First-principles data

Calculations on thermal ALD of NiSi on Ni/Si-terminated NiSi(111) from Ni(iPr-amd)2, then SiHCl3, then H2 (doses: 10 Pa for 2 s then 100 Pa for 10 s then 100 Pa for 10 s, with 5 s purges, iPr-amd: N,N'-diisopropylacetamidinate) with a mean-field microkinetic model on r²SCAN+rVV10//rev-vdW-DF2 (worse than guessing on published processes) (remark: this model missed its lab check; growth from the precursor alone may be false; the precursor already loosens a ligand as it lands; the model has no sink for the precursor's carbon, so any that stays limits growth; no growth of NiSi, with solid C favoured; that may be false, as this functional puts deposition too far uphill) yield a net Ni atom uptake per ALD cycle at 200 °C of 0.00 atoms/nm² and a net Si atom uptake per ALD cycle at 200 °C of 0.00 atoms/nm².